Calculated properties

| compound | system | method | remark | result |
|---|---|---|---|---|
| (001)-oriented polar orthorhombic Hf$_{0.5}$Zr$_{0.5}$O$_2$ (space group Pca2_1) between short-circuited zirconium-terminated ZrB$_2$(0001) electrodes | 8 cation planes thick, ordered alloy, AlB2-type ZrB2 strained to fit the film, abrupt single-domain model, polarization counted from cubic fluorite, at the interface that the polarization points away from | r²SCAN+rVV10 | not checked against measurements; the film became distorted at an interface | O(film)–Zr(electrode) contacts per unit interface area 22.7 per nm²; d$_{min}$(O_film–Zr_electrode) 2.21 Å; average O(film)–Zr(electrode) bond length 2.30 Å; Hf(film)–Zr(electrode) contacts per unit interface area 12.6 per nm²; d$_{min}$(Hf_film–Zr_electrode) 3.09 Å; average Hf(film)–Zr(electrode) bond length 3.56 Å |
| (001)-oriented polar orthorhombic ZrO$_2$ (space group Pca2_1) between short-circuited zirconium-terminated ZrN(111) electrodes | 8 cation planes thick, rock-salt ZrN strained to fit the film, abrupt single-domain model, polarization counted from cubic fluorite, at the interface that the polarization points away from | r²SCAN+rVV10 | not checked against measurements; the electrode is strained by up to 6.2% | O(film)–Zr(electrode) contacts per unit interface area 22.5 per nm²; d$_{min}$(O_film–Zr_electrode) 2.18 Å; average O(film)–Zr(electrode) bond length 2.26 Å; area-normalized count of contacts between Zr in the film and Zr in the electrode 26.3 per nm²; min. Zr–Zr contact length, film to electrode 3.14 Å; average length of contacts between film Zr and electrode Zr atoms 3.61 Å |
| shorted FeCAP made of (001)-oriented Pca21 Hf$_{0.5}$Zr$_{0.5}$O$_2$ and Zr(0001) electrodes | 8 cation planes thick, ordered alloy, hcp Zr strained to fit the film, abrupt single-domain model, polarization counted from cubic fluorite, at the interface that the polarization points toward | r²SCAN+rVV10 | not checked against measurements; the electrode is strained by up to 6.6%; an electrode reconstructed | O(film)–Zr(electrode) contacts per unit interface area 15.1 per nm²; d$_{min}$(O_film–Zr_electrode) 2.18 Å; average O(film)–Zr(electrode) bond length 2.28 Å; area-normalized count of contacts between Zr in the film and Zr in the electrode 18.9 per nm²; min. Zr–Zr contact length, film to electrode 3.05 Å; average length of contacts between film Zr and electrode Zr atoms 3.53 Å |
| (001)-oriented polar orthorhombic HfO$_2$ (space group Pca2_1) between short-circuited zirconium-terminated ZrN(111) electrodes | 8 cation planes thick, rock-salt ZrN strained to fit the film, abrupt single-domain model, polarization counted from cubic fluorite, at the interface that the polarization points toward | r²SCAN+rVV10 | not checked against measurements; the electrode is strained by up to 6.9%; the film reconstructed here | O(film)–Zr(electrode) contacts per unit interface area 22.9 per nm²; d$_{min}$(O_film–Zr_electrode) 2.20 Å; average O(film)–Zr(electrode) bond length 2.32 Å; Hf(film)–Zr(electrode) contacts per unit interface area 24.8 per nm²; d$_{min}$(Hf_film–Zr_electrode) 3.02 Å; average Hf(film)–Zr(electrode) bond length 3.37 Å |